| Crystal | Space group | System | Functional | Result | lab value |
|---|---|---|---|---|---|
| LiFe5O8 | F-43m | compare: structure | PBEsol | DFT energy gap at the PBEsol level 0.00 eV | Li0.5Fe2.5O4 (alloy, spinel): optical gap 2.4 eV (absorption edge, (111) epitaxial film on Al2O3 (0001)) |
| lithium vanadium telluride LiVTe₂ | P3̄m1 | - | PBE | enthalpy of formation -0.56 eV/atom | - |
| manganese(II) oxide | P4₂/mnm | - | r²SCAN+U+rVV10 | mass density 4.28 g/cm^3; decomposition energy ΔEd (compound minus competing phases) 65 meV atom⁻¹ | MnO (manganosite, Fm-3m): density 5.4 g/cm³ |
| CuS2Br6 | P-1 | - | r²SCAN+rVV10 | atomic volume 27.2 Å^3/atom | - |
| lithium manganese scandium selenide LiMn₂ScSe₄ | P2₁/c | - | r²SCAN+rVV10 | atomic volume 19.9 Å^3/atom | - |
| lithium cyanate | R3m | - | r2SCAN | atomic volume 10.8 Å^3/atom | - |
| chromium vanadium oxide CrVO₃ | R3c | - | r²SCAN+rVV10 | maximum atomic magnetic moment μ_max 2.29 μ_B | - |
| chalcopyrite AgFeSe₂ | I4̄2d | - | r2SCAN | atomic volume 24.0 Å^3/atom | - |